Calculated properties

[PET-MAD-S 1.6 (machine-learned potential)] InGaAlSb3 (P3m1): formation energy = -0.22 eV per atom
[GGA-PBE] MgCd2ZnO4 (P3m1): formation energy = -1.48 eV per atom